crystal; symmetry; functional; G [GPa]; Young's modulus (Y) [GPa]
CuRu4Ta3; Im-3m, #229; DFT-r2SCAN; 114; 299
HfTe5; Cmcm; r2SCAN+rVV10; 13; 33
AlCu2Ni3; P-3m1, #164; DFT-r2SCAN; 82; 214
SmP3O9; C2221, #20; DFT-r2SCAN; 36; 94
PbAg2Te3; Immm, #71; r2SCAN+rVV10; 22; 57
L12 FeNi3; Pm-3m; DFT-r2SCAN; 106; 272
AlSbO3; R-3, #148; r2SCAN+rVV10; 35; 86
TiAgLiF6; P-31c, #163; r2SCAN+rVV10; 16; 42
Tb2RuGe2; C2/m; DFT-r2SCAN; 55; 141
Cd3Er; Cmcm, #63; DFT-r2SCAN; 30; 78
Sn3NiZr5; P63/mcm, #193; DFT-PBEsol; 67; 169
K2EuWO4(PO4); Ibca; DFT-r2SCAN; 22; 59